Computed values

GaN, gallium vacancy complexed with fluorine at the nitrogen position, charge +1, spin 1, about Cs symmetry, nucleus: Ga with 4 N at 1.93 to 1.94 Å, 1.93 Å from the atom with the most spin, mean of 2 alike / DFT-HSE06 (remark: the ground state is unsure; the isotropic part lacks core polarization) / isotropic hyperfine parameter a(⁶⁹Ga): -48.8 MHz / axial hyperfine coupling constant b of ⁶⁹Ga (with A∥ = a + 2b): 2.07 MHz